DFT results

tetragonal AlCrMoO6 (P42nm)
functional: r2SCAN+U
mean on-site interatomic force constant (IFC) for Al: 276 N/m
mean on-site interatomic force constant (IFC) for Cr: 344 N/m
mean on-site interatomic force constant (IFC) for Mo: 537 N/m
mean on-site interatomic force constant (IFC) for O: 251 N/m

orthorhombic BaNiO2 (Cmcm)
functional: r2SCAN+U
mean on-site interatomic force constant (IFC) for Ba: 90 N/m
mean on-site interatomic force constant (IFC) for Ni: 363 N/m
mean on-site interatomic force constant (IFC) for O: 178 N/m

tetragonal FePdSb2Zr2 (I-42d)
functional: DFT-r2SCAN
mean on-site interatomic force constant (IFC) for Zr: 178 N/m
mean on-site interatomic force constant (IFC) for Fe: 167 N/m
mean on-site interatomic force constant (IFC) for Pd: 161 N/m
mean on-site interatomic force constant (IFC) for Sb: 177 N/m

cubic Fe2SiV (Fm-3m)
functional: DFT-r2SCAN
mean on-site interatomic force constant (IFC) for Fe: 190 N/m
mean on-site interatomic force constant (IFC) for V: 210 N/m
mean on-site interatomic force constant (IFC) for Si: 185 N/m

monoclinic ClGdO4S (P21/c)
functional: DFT-r2SCAN
mean on-site interatomic force constant (IFC) for Gd: 173 N/m
mean on-site interatomic force constant (IFC) for S: 1251 N/m
mean on-site interatomic force constant (IFC) for Cl: 66 N/m
mean on-site interatomic force constant (IFC) for O: 372 N/m

CsCl-type MgRh
functional: DFT-r2SCAN
mean on-site interatomic force constant (IFC) for Mg: 117 N/m
mean on-site interatomic force constant (IFC) for Rh: 120 N/m

La5Y3O12 (I212121)
functional: DFT-r2SCAN
mean on-site interatomic force constant (IFC) for La: 217 N/m
mean on-site interatomic force constant (IFC) for Y: 205 N/m
mean on-site interatomic force constant (IFC) for O: 128 N/m

rhombohedral BiSSbTe2 (R3m)
functional: r2SCAN+rVV10
mean on-site interatomic force constant (IFC) for Bi: 86 N/m
mean on-site interatomic force constant (IFC) for Sb: 76 N/m
mean on-site interatomic force constant (IFC) for Te: 81 N/m
mean on-site interatomic force constant (IFC) for S: 50 N/m

orthorhombic MgMn3Se4 (Pmn21)
functional: r2SCAN+rVV10
mean on-site interatomic force constant (IFC) for Mg: 96 N/m
mean on-site interatomic force constant (IFC) for Mn: 103 N/m
mean on-site interatomic force constant (IFC) for Se: 117 N/m

triclinic BiGd3O7 (P-1)
functional: DFT-r2SCAN
mean on-site interatomic force constant (IFC) for Gd: 206 N/m
mean on-site interatomic force constant (IFC) for Bi: 470 N/m
mean on-site interatomic force constant (IFC) for O: 164 N/m

NiPtO4 (Cmmm)
functional: r2SCAN+U
mean on-site interatomic force constant (IFC) for Ni: 255 N/m
mean on-site interatomic force constant (IFC) for Pt: 740 N/m
mean on-site interatomic force constant (IFC) for O: 253 N/m

VO2 (C2/m)
functional: r2SCAN+U
mean on-site interatomic force constant (IFC) for V: 399 N/m
mean on-site interatomic force constant (IFC) for O: 231 N/m

half-Heusler ErAuSn (F-43m)
functional: DFT-r2SCAN
mean on-site interatomic force constant (IFC) for Er: 133 N/m
mean on-site interatomic force constant (IFC) for Au: 118 N/m
mean on-site interatomic force constant (IFC) for Sn: 119 N/m

orthorhombic HfP2S6 (Fdd2)
functional: r2SCAN+rVV10
mean on-site interatomic force constant (IFC) for Hf: 212 N/m
mean on-site interatomic force constant (IFC) for P: 385 N/m
mean on-site interatomic force constant (IFC) for S: 164 N/m

orthorhombic BeCs2Te2 (Ibam)
functional: r2SCAN+rVV10
mean on-site interatomic force constant (IFC) for Cs: 28 N/m
mean on-site interatomic force constant (IFC) for Be: 72 N/m
mean on-site interatomic force constant (IFC) for Te: 72 N/m

trigonal O6SbScTi (P-31c)
functional: DFT-r2SCAN
mean on-site interatomic force constant (IFC) for Sc: 178 N/m
mean on-site interatomic force constant (IFC) for Ti: 327 N/m
mean on-site interatomic force constant (IFC) for Sb: 590 N/m
mean on-site interatomic force constant (IFC) for O: 220 N/m